rev-vdW-DF2 predicts that a (100) film of PtSi (ca. 8 Å thick) has a work function of 5.17 eV.

HISS+SOC gives CuNi2Te2S4 (Cm) (remark: doubtful: it includes the strain energy of another functional's geometry) an energy of mixing from Ni2CuTe6 and Ni2CuS6 in the C2/m structure of 150.0 meV/atom.